At the DFT (r2SCAN) level, CoFe$_7$ in No. 225 shows an atomic volume of 12 Å3/atom.